First-principles data

Compound  Functional  Remark  Result
Ge0.3As0.34Te0.36 glass  r2SCAN+rVV10  a learned potential made the glass  mass per unit volume 5.232 g/cm^3; Young's modulus (Y) 27.645 GPa; mean coordination number ⟨r⟩ 2.960; average bond length 2.579 angstrom; ΔE_form 0.076 eV per atom
hafnium lanthanum aluminum oxynitride glass (La/(Hf+La+Al) = 0.23, Al/(Hf+La+Al) = 0.06, N/(N+O) = 0.36)  r2SCAN+rVV10  a learned potential made the glass  harmonic specific heat at 100 K 0.123 J/g·K; harmonic specific heat at 150 K 0.175 J/g·K; harmonic specific heat at 200 K 0.216 J/g·K; harmonic specific heat at 250 K 0.246 J/g·K; harmonic specific heat at 300 K 0.269 J/g·K; harmonic specific heat at 400 K 0.297 J/g·K
Zr0.6Hf0.25Al0.15O1.925 glass  r2SCAN+rVV10  a learned potential made the glass  harmonic specific heat at 500 K 0.481 J/g·K; harmonic specific heat at 600 K 0.498 J/g·K
amorphous La80Zr13Hf7 oxide  r2SCAN+rVV10  a learned potential made the glass; this method failed its lab check; its conductivities tend to be low  Allen-Feldman thermal conductivity at 600 K 0.833 W/m·K
HfZrOx glass (Hf:Zr = 55:45)  r2SCAN+rVV10  a learned potential made the glass; this method failed its lab check; its conductivities tend to be low  Allen-Feldman thermal conductivity at 100 K 0.421 W/m·K; Allen-Feldman thermal conductivity at 150 K 0.593 W/m·K; Allen-Feldman thermal conductivity at 200 K 0.722 W/m·K; Allen-Feldman thermal conductivity at 250 K 0.815 W/m·K; Allen-Feldman thermal conductivity at 400 K 0.961 W/m·K; Allen-Feldman thermal conductivity at 500 K 1.01 W/m·K
Al0.64Na0.26Si0.1O1.29 glass  r2SCAN+rVV10  a learned potential made the glass  site-averaged Al Born charge 2.57 e; site-averaged Na Born charge 1.08 e; site-averaged O Born charge -1.73 e; site-averaged Si Born charge 3.00 e
Sb0.3Te0.38Se0.32 glass  r2SCAN+rVV10  a learned potential made the glass  site-averaged Sb Born charge 3.61 e; site-averaged Se Born charge -2.43 e; site-averaged Te Born charge -0.77 e
amorphous Al54Hf32Zr14 oxide  r2SCAN+rVV10  a learned potential made the glass  harmonic specific heat at 500 K 0.524 J/g·K; harmonic specific heat at 600 K 0.547 J/g·K